{"formula": "Ba3SrMg2Si4O14", "sg": "Cm", "xc": "r2SCAN", "remark": "signs depend on the cell's orientation", "piezoelectric modulus e11 [C m⁻²]": 0.06, "piezoelectric modulus e12 [C m⁻²]": 0.04, "piezoelectric modulus e13 [C m⁻²]": 0.10, "piezoelectric modulus e15 [C m⁻²]": -0.04, "piezoelectric modulus e24 [C m⁻²]": 0.10, "piezoelectric modulus e26 [C m⁻²]": 0.05}
{"formula": "AuAsS", "sg": "Pca2₁", "xc": "r²SCAN+rVV10 and r²SCAN", "remark": "signs depend on the cell's orientation", "piezoelectric modulus e15 [C m⁻²]": -0.01, "piezoelectric modulus e24 [C m⁻²]": 0.12, "piezoelectric modulus e31 [C m⁻²]": -0.13, "piezoelectric modulus e32 [C m⁻²]": 0.12, "piezoelectric modulus e33 [C m⁻²]": 0.32}
{"formula": "Zr₂ON₂", "sg": "P1", "xc": "r2SCAN", "remark": "signs depend on the cell's orientation", "piezoelectric modulus e11 [C m⁻²]": -0.08, "piezoelectric modulus e12 [C m⁻²]": 0.04, "piezoelectric modulus e13 [C m⁻²]": 0.03, "piezoelectric modulus e14 [C m⁻²]": -0.02, "piezoelectric modulus e15 [C m⁻²]": -0.03, "piezoelectric modulus e16 [C m⁻²]": 0.07}
{"formula": "β-Na₂ThF₆", "xc": "r2SCAN", "remark": "signs depend on the cell's orientation", "piezoelectric modulus e11 [C m⁻²]": 0.20, "piezoelectric modulus e14 [C m⁻²]": 0.12}
{"formula": "WMo₃S₈", "sg": "P6̄m2", "xc": "r²SCAN+rVV10 and r²SCAN", "remark": "signs depend on the cell's orientation", "piezoelectric modulus e22 [C m⁻²]": 0.04}
{"formula": "Ca₃Lu₄O₉", "sg": "R3", "xc": "r2SCAN", "remark": "signs depend on the cell's orientation", "piezoelectric modulus e11 [C m⁻²]": -0.22, "piezoelectric modulus e14 [C m⁻²]": 0.02, "piezoelectric modulus e15 [C m⁻²]": 0.35, "piezoelectric modulus e22 [C m⁻²]": 0.03, "piezoelectric modulus e31 [C m⁻²]": 0.26, "piezoelectric modulus e33 [C m⁻²]": -0.30}
{"formula": "YScIn₂O₆", "sg": "R3", "xc": "r2SCAN", "remark": "signs depend on the cell's orientation", "piezoelectric modulus e11 [C m⁻²]": -0.25, "piezoelectric modulus e14 [C m⁻²]": 0.04, "piezoelectric modulus e15 [C m⁻²]": 0.04, "piezoelectric modulus e22 [C m⁻²]": 0.03, "piezoelectric modulus e31 [C m⁻²]": -0.33, "piezoelectric modulus e33 [C m⁻²]": -0.29}
{"formula": "Zn₂Ge₂As₃P", "sg": "C2", "xc": "r2SCAN", "remark": "signs depend on the cell's orientation", "piezoelectric modulus e34 [C m⁻²]": -0.08, "piezoelectric modulus e36 [C m⁻²]": -0.04}
{"formula": "TaNbV₂O₆", "sg": "R3", "xc": "r²SCAN+U and HSE06", "remark": "signs depend on the cell's orientation", "piezoelectric modulus e11 [C m⁻²]": 0.03, "piezoelectric modulus e14 [C m⁻²]": 0.22, "piezoelectric modulus e15 [C m⁻²]": 0.55, "piezoelectric modulus e22 [C m⁻²]": 0.10, "piezoelectric modulus e31 [C m⁻²]": 0.25, "piezoelectric modulus e33 [C m⁻²]": 0.25}
{"formula": "Ni₃Ti₃Te₂O₁₆", "sg": "Cm", "xc": "r²SCAN+U and HSE06", "remark": "signs depend on the cell's orientation", "piezoelectric modulus e11 [C m⁻²]": -0.42, "piezoelectric modulus e12 [C m⁻²]": 0.08, "piezoelectric modulus e13 [C m⁻²]": 0.21, "piezoelectric modulus e15 [C m⁻²]": 0.38, "piezoelectric modulus e24 [C m⁻²]": -0.13, "piezoelectric modulus e26 [C m⁻²]": 0.08}
{"formula": "Bi4Se3S3", "sg": "Pmc21", "xc": "r²SCAN+rVV10 and r²SCAN", "remark": "signs depend on the cell's orientation", "piezoelectric modulus e15 [C m⁻²]": 0.18, "piezoelectric modulus e24 [C m⁻²]": 0.23, "piezoelectric modulus e31 [C m⁻²]": -0.09, "piezoelectric modulus e32 [C m⁻²]": 0.10, "piezoelectric modulus e33 [C m⁻²]": 0.26}
{"formula": "RbAlSiO4", "sg": "Pna21", "xc": "r2SCAN", "remark": "signs depend on the cell's orientation", "piezoelectric modulus e15 [C m⁻²]": 0.24, "piezoelectric modulus e24 [C m⁻²]": 0.19, "piezoelectric modulus e31 [C m⁻²]": 0.00, "piezoelectric modulus e32 [C m⁻²]": 0.01, "piezoelectric modulus e33 [C m⁻²]": -0.35}
{"formula": "RhTaO₄", "sg": "I4₁md", "xc": "r2SCAN", "remark": "signs depend on the cell's orientation", "piezoelectric modulus e15 [C m⁻²]": -0.50, "piezoelectric modulus e31 [C m⁻²]": 0.22, "piezoelectric modulus e33 [C m⁻²]": 0.73}
{"formula": "GaAlTe₃", "sg": "Cc", "xc": "r²SCAN+rVV10 and r²SCAN", "remark": "signs depend on the cell's orientation", "piezoelectric modulus e31 [C m⁻²]": 0.05, "piezoelectric modulus e32 [C m⁻²]": 0.09, "piezoelectric modulus e33 [C m⁻²]": 0.03, "piezoelectric modulus e35 [C m⁻²]": -0.01}
{"formula": "SrBi₂Ta₂O₉ (strontium bismuth tantalate)", "sg": "Cmc2₁", "xc": "r²SCAN+rVV10 and r²SCAN", "remark": "signs depend on the cell's orientation", "piezoelectric modulus e15 [C m⁻²]": -0.83, "piezoelectric modulus e24 [C m⁻²]": -0.18, "piezoelectric modulus e31 [C m⁻²]": -0.14, "piezoelectric modulus e32 [C m⁻²]": -0.25, "piezoelectric modulus e33 [C m⁻²]": -0.68}
{"formula": "Ni₂VO₃(PO₄)", "sg": "Cm", "xc": "r²SCAN+U and HSE06", "remark": "signs depend on the cell's orientation", "piezoelectric modulus e11 [C m⁻²]": 1.31, "piezoelectric modulus e12 [C m⁻²]": -0.12, "piezoelectric modulus e13 [C m⁻²]": -0.04, "piezoelectric modulus e15 [C m⁻²]": -0.40, "piezoelectric modulus e24 [C m⁻²]": -0.19, "piezoelectric modulus e26 [C m⁻²]": -0.05}
{"formula": "LaMg₂NbN₄", "sg": "Pmn2₁", "xc": "r2SCAN", "remark": "signs depend on the cell's orientation", "piezoelectric modulus e15 [C m⁻²]": 0.07, "piezoelectric modulus e24 [C m⁻²]": 0.57, "piezoelectric modulus e31 [C m⁻²]": 0.56, "piezoelectric modulus e32 [C m⁻²]": 0.49, "piezoelectric modulus e33 [C m⁻²]": -1.12}
{"formula": "La₂Si₂O₇ (lanthanum disilicate)", "sg": "P1", "xc": "r2SCAN", "remark": "signs depend on the cell's orientation", "piezoelectric modulus e21 [C m⁻²]": -0.08, "piezoelectric modulus e22 [C m⁻²]": 0.17, "piezoelectric modulus e23 [C m⁻²]": 0.41, "piezoelectric modulus e24 [C m⁻²]": 0.04, "piezoelectric modulus e25 [C m⁻²]": 0.11, "piezoelectric modulus e26 [C m⁻²]": 0.18}
{"formula": "W₃MoTe₈", "sg": "P6̄m2", "xc": "r²SCAN+rVV10 and r²SCAN", "remark": "signs depend on the cell's orientation", "piezoelectric modulus e22 [C m⁻²]": -0.05}
{"formula": "ZnInGaSe₃S", "sg": "P1", "xc": "r²SCAN+rVV10 and r²SCAN", "remark": "signs depend on the cell's orientation", "piezoelectric modulus e11 [C m⁻²]": 0.01, "piezoelectric modulus e12 [C m⁻²]": 0.01, "piezoelectric modulus e13 [C m⁻²]": 0.01, "piezoelectric modulus e14 [C m⁻²]": 0.16, "piezoelectric modulus e15 [C m⁻²]": 0.06, "piezoelectric modulus e16 [C m⁻²]": 0.01}
{"formula": "Ni₃FeSe₄", "sg": "P4̄3m", "xc": "r²SCAN+U and HSE06", "remark": "signs depend on the cell's orientation", "piezoelectric modulus e11 [C m⁻²]": 0.04, "piezoelectric modulus e12 [C m⁻²]": -0.11, "piezoelectric modulus e13 [C m⁻²]": -0.01, "piezoelectric modulus e14 [C m⁻²]": 0.14, "piezoelectric modulus e15 [C m⁻²]": -0.03, "piezoelectric modulus e16 [C m⁻²]": 0.10}
{"formula": "Zn₂Fe₂OTe₃", "sg": "P4̄m2", "xc": "r²SCAN and PBEsol+U", "remark": "signs depend on the cell's orientation", "piezoelectric modulus e15 [C m⁻²]": 0.44, "piezoelectric modulus e31 [C m⁻²]": -0.40}
{"formula": "KAsSe₂", "sg": "Cc", "xc": "r²SCAN+rVV10 and r²SCAN", "remark": "signs depend on the cell's orientation", "piezoelectric modulus e31 [C m⁻²]": 0.03, "piezoelectric modulus e32 [C m⁻²]": 0.16, "piezoelectric modulus e33 [C m⁻²]": 0.16, "piezoelectric modulus e35 [C m⁻²]": -0.08}
{"formula": "Mg₂FeTeO₆", "sg": "P1", "xc": "r²SCAN+U and HSE06", "remark": "signs depend on the cell's orientation", "piezoelectric modulus e31 [C m⁻²]": -0.22, "piezoelectric modulus e32 [C m⁻²]": -0.02, "piezoelectric modulus e33 [C m⁻²]": -0.03, "piezoelectric modulus e34 [C m⁻²]": -0.10, "piezoelectric modulus e35 [C m⁻²]": -0.08, "piezoelectric modulus e36 [C m⁻²]": 0.10}
{"formula": "AgCuIn₂Sn₂S₈", "sg": "Imm2", "xc": "r2SCAN", "remark": "signs depend on the cell's orientation", "piezoelectric modulus e15 [C m⁻²]": 0.10, "piezoelectric modulus e24 [C m⁻²]": -0.17, "piezoelectric modulus e31 [C m⁻²]": 0.10, "piezoelectric modulus e32 [C m⁻²]": -0.12, "piezoelectric modulus e33 [C m⁻²]": -0.02}
{"formula": "TiRhBi", "sg": "F-43m", "xc": "r2SCAN", "remark": "signs depend on the cell's orientation", "piezoelectric modulus e14 [C m⁻²]": -1.22}
{"formula": "CdZn₃Se₄", "sg": "P4̄m2", "xc": "r²SCAN+rVV10 and r²SCAN", "remark": "signs depend on the cell's orientation", "piezoelectric modulus e15 [C m⁻²]": -0.13, "piezoelectric modulus e31 [C m⁻²]": -0.08}
{"formula": "Ca₂LaNbO₆", "sg": "R3", "xc": "r2SCAN", "remark": "signs depend on the cell's orientation", "piezoelectric modulus e11 [C m⁻²]": -0.21, "piezoelectric modulus e14 [C m⁻²]": 0.24, "piezoelectric modulus e15 [C m⁻²]": 0.93, "piezoelectric modulus e22 [C m⁻²]": 0.19, "piezoelectric modulus e31 [C m⁻²]": 0.17, "piezoelectric modulus e33 [C m⁻²]": 0.95}
{"formula": "InB₃O₆", "sg": "C2", "xc": "r2SCAN", "remark": "signs depend on the cell's orientation", "piezoelectric modulus e14 [C m⁻²]": -0.40, "piezoelectric modulus e16 [C m⁻²]": -0.44, "piezoelectric modulus e21 [C m⁻²]": -0.34, "piezoelectric modulus e22 [C m⁻²]": -0.43, "piezoelectric modulus e23 [C m⁻²]": 0.13, "piezoelectric modulus e25 [C m⁻²]": -0.38}
{"formula": "LaCoSeO6", "sg": "P312", "xc": "r²SCAN+U", "remark": "signs depend on the cell's orientation", "piezoelectric modulus e14 [C m⁻²]": -0.15, "piezoelectric modulus e22 [C m⁻²]": -0.26}
{"formula": "GeV3O9", "sg": "Cc", "xc": "r²SCAN+U and HSE06", "remark": "signs depend on the cell's orientation", "piezoelectric modulus e11 [C m⁻²]": -0.13, "piezoelectric modulus e12 [C m⁻²]": 0.01, "piezoelectric modulus e13 [C m⁻²]": -0.02, "piezoelectric modulus e15 [C m⁻²]": -0.02, "piezoelectric modulus e24 [C m⁻²]": 0.01, "piezoelectric modulus e26 [C m⁻²]": 0.04}
{"formula": "In₄As₃P", "sg": "Pmm2", "xc": "r²SCAN+rVV10 and r²SCAN", "remark": "signs depend on the cell's orientation", "piezoelectric modulus e15 [C m⁻²]": -0.06, "piezoelectric modulus e24 [C m⁻²]": 0.06, "piezoelectric modulus e31 [C m⁻²]": -0.05, "piezoelectric modulus e32 [C m⁻²]": 0.06, "piezoelectric modulus e33 [C m⁻²]": 0.00}